copper mercury lead sulfide Cu2HgPbS4 in I-42m, at 2 GPa by HSE06 -> volume 21.6 Å³ per atom